crystal & functional & remark & result \\
\hline
single Ru adatom on a coherently strained Pd bilayer on a substrate of Mo(110) & r²SCAN+rVV10 & the adatom is metastable, as it's lower once it enters or rearranges the surface; the adatom is partly embedded, or the surface buckles under it; probably depends on the cell's size; the added element's arrangement is assumed & distance to the nearest Pd atom (at its lowest site) 2.46 Å; height above the clean surface's outermost atom (at its lowest site) 1.52 Å; Bader charge (at its lowest site) 0.42 e; magnitude of its Hirshfeld spin moment (at its lowest site) 2.96 μB \\
Pd/Pd(1 ML)/Cu(111) with the overlayer pseudomorphic, single adatom & r²SCAN+rVV10 & the added element's arrangement is assumed & distance to the nearest Pd atom (at the easiest hop's saddle) 2.55 Å; height above the clean surface's outermost atom (at the easiest hop's saddle) 2.10 Å; Bader charge (at the easiest hop's saddle) -0.01 e; magnitude of its Hirshfeld spin moment (at the easiest hop's saddle) 0.00 μB \\
individual C atom on the (111) surface of Pd & PBEsol & - & distance to the nearest Pd atom (at its lowest site) 1.86 Å; height above the clean surface's outermost atom (at its lowest site) 0.91 Å; Bader charge (at its lowest site) -0.21 e; magnitude of its Hirshfeld spin moment (at its lowest site) 0.00 μB; energy in the hcp hollow less that in the fcc hollow -0.015 eV \\